A neutral As vacancy (site 1 of 6) in GaAl2As3 (Pm) (24-atom cell) was studied in optB88-vdW, where its calculated gap between filled and empty levels equals 0.000 eV.

Within HSE06, Cd at the Ga position (Cd_Ga) (site 5 of 5) in InGa5As3Sb3 (Pm) (substitution level 1/10) is found to have a calculated gap between filled and empty levels of 0.000 eV.